{"formula": "the reaction CH2N* → HCN* + H* on Mo(111)", "xc": "RPBE//rev-vdW-DF2", "E_TS − E_IS, with the adsorbed reactant as initial state [eV]": 0.61}
{"formula": "reaction Ru(acac)* → Ru(CH3C(O)CHC(CH2)O)* + H* on Ru(10-15)", "case": "acac: acetylacetonate", "xc": "RPBE//rev-vdW-DF2", "E_TS − E_IS, with the adsorbed reactant as initial state [eV]": 0.61}
{"formula": "reaction Rh(acac)3* → Rh(acac)2* + acac* on Rh(111) precovered with 3.8 NH per nm²", "case": "1.57 nm² cell, acac: acetylacetonate", "xc": "optB88-vdW//rev-vdW-DF2", "remark": "the same calculation in rev-vdW-DF2 missed its lab check on clean surfaces' barriers; only an estimate, as no saddle converged", "E_TS − E_IS, with the adsorbed reactant as initial state [eV]": 1.24}
{"formula": "surface reaction SiBrCl2(ads) → SiCl2(ads) + Br(ads) on C49-TiSi2(021) with Si termination (lattice parameters a < c < b)", "xc": "rev-vdW-DF2", "remark": "this method missed its lab check", "E_TS − E_IS, with the adsorbed reactant as initial state [eV]": 0.45}